formula	space group	theory	V/N [Å³ per atom]
InSbI4	C2/m	r²SCAN+rVV10	41.7
ScNi4Bi	F-43m	r²SCAN	14.0